formula  case  method  remark  result
an O vacancy near the interface of amorphous La2O3 on amorphous SiO2  4.0 Å into the amorphous La2O3 from interface 2, at a site bonded to 4 La  HSE06  one site in one model; a metastable level; the glass itself may hold the carrier; the defect moves or rebonds away from this site; not converged with the cell's size; a lower structure may be missing; this method missed its lab check  transition level above valence band of amorphous La2O3 (+2/+1) 4.71 eV; transition level below conduction band of amorphous La2O3 (+2/+1) 0.01 eV; transition level above valence band of amorphous SiO2 (+2/+1) 6.80 eV; transition level below conduction band of amorphous SiO2 (+2/+1) 0.67 eV
interstitial H near the interface of amorphous La2O3 on amorphous HfO2  3.8 Å into the amorphous HfO2 from interface 1, bonded to 1 O at charge +1, bonded to 2 Hf + 2 La at charge -1  HISS  one site in one model; a metastable level in HSE06; its depth differs with its charge; the same calculation in HSE06 missed its lab check  transition level above valence band of amorphous La2O3 (0/-1) 1.44 eV